Simulation summary

Boltzmann equation in r²SCAN run on monoclinic ordered Ga0.75Al1.25O3 (Cm, no. 8), temperature: 300 finished: κl,avg at T = 300 K (r²SCAN) = 18.2 W/(m·K), minimum over directions of the lattice thermal conductivity κl at 300 K from r2SCAN Boltzmann transport = 12.89 W/(m·K), max/min LTC anisotropy at 300 K (DFT-r2SCAN + BTE) = 2.00, mean relative spectral width of the phonon modes at 300 K from Boltzmann transport theory at the r²SCAN level = 1.12 %, relative coherence contribution to the lattice thermal conductivity at 300 K (BTE, r2SCAN) = 3.22 %